## titanium aluminum carbide 312 MAX phase, As<sub>Al</sub>, substituted fraction x = 1/8
PBEsol results
D(E) averaged from about 0.4 eV below to about 0.4 eV above E<sub>F</sub>: 0.311 states/eV per atom

## Al2 Mn1 (Cmcm, no. 63)
LDA results
cell spin magnetic moment: 24.75 μB
largest atomic spin magnetic moment: 2.376 μB